Simulation summary

gas-phase dissociative electron attachment e⁻ + mmp → CH3OCH2C(CH3)2⁻ (as loosely held pieces) + O, parent molecule: 1-methoxy-2-methyl-2-propoxyl radical by B2GP-PLYP-D3(BJ)//ωB97X-D3(BJ) (remark: not checked against measurements) => thermodynamic threshold energy at 0 K 2.71 eV
Si(111) with a full layer of H, one on each top Si atom, etch step Cl(g) → Cl (on the site's own Si), with none of the surface's bonds parted (the first reaction of Cl• near the Si-Si back bond of (*Si)3SiCl), periodic surface cell, 1.15 nm² in area by rev-vdW-DF2//r2SCAN+rVV10 (remark: r2SCAN+rVV10 missed its lab check on barriers; a barrierless path may exist; a structure isn't fully relaxed; another bond may react more easily; its electronic state is in doubt; semilocal DFT tends to lower or remove radicals' barriers; the etchant has already bound at the start; the saddle may be that of another motion) => forward activation energy, relative to the initial state (IS) 0.21 eV